DFT results

* half-monolayer (2×1) phase of O in triply coordinated sites on Mo(110), surface Mo atom (bonded to O and 10 Mo, and to S of the adsorbate; 1.1 Å below the adsorbate-free surface's top heavy atom) beside intact adsorbed thiophene, coverage 0.89 per nm²: RPBE ΔSCF on r2SCAN+rVV10 geometries (remark: its lab check passed, but had no case like this) Mo 3d5/2 core-electron binding energy (CEBE) from EF on a scale anchored to one measured line 228.03 eV, molybdenum 3d5/2 core-electron binding energy shift (ΔCEBE) from the same level in the substrate 0.13 eV